formula, space group, functional, remark, bulk modulus B [GPa]
Nb5W4Mo, #123, PBEsol, -, 246
BeZn3TeS3, Amm2, PBEsol, -, 72
CdSnCl6, #148, r²SCAN, -, 28
Nb3CrAl2B2, #156, PET-OMat-S (machine-learned potential), -, 146
Sc2ZrNiCu2Al3, #38, PBEsol, -, 119
Cu3Pb, Pmmn, PET-OMat-S (machine-learned potential), -, 70
In3Al2P5, #160, PBEsol, -, 74
LaYAl2, Amm2, PET-OMat-S (machine-learned potential), -, 49
Ca3PbH2, #63, SevenNet-l3i5 (machine-learned potential), -, 33
Sc3As2S, P-3m1, PBEsol, -, 96
LaHgPb, #186, PET-MAD-S 1.6 (machine-learned potential), doubtful: it relaxed to a cell whose proportions differ from the given one's by over 8%, 51
Sc2PbZrO6, #146, SevenNet-l3i5+D3(BJ) (machine-learned potential), -, 137
Ti3NbCN2, Imm2, PET-OMat-S (machine-learned potential), -, 222
Ir3Zn4, #166, PET-OMat-S (machine-learned potential), -, 158
Sc2In2SbTe3, #44, PET-OMat-S (machine-learned potential), -, 41
NaLi2AgI4, Ama2, PET-MAD-S 1.6+D3(BJ) (machine-learned potential), -, 18